DFT results

- CaPbTeO6 in P312: DFT (PBEsol) elastic constant C33 95.33 GPa, elastic constant C44 39.57 GPa, Poisson's ratio (Hill average) 0.297, longitudinal speed of sound in a polycrystal 4.949 km/s, transverse speed of sound in a polycrystal 2.660 km/s, elastic Debye temperature 366.3 K
- GeZr₃O₈ in P-4m2: DFT (PBEsol) computed band gap 1.09 eV
- Pt₃Ni₂GeSi₄ in Amm2: r2SCAN meta-GGA density of states within about 0.2 eV of the Fermi level 0.421 states/eV per atom
- CrNi2Ga in Pm-3m: DFT (PBEsol) (remark: not the ground state) volume 11.7 Å³ per atom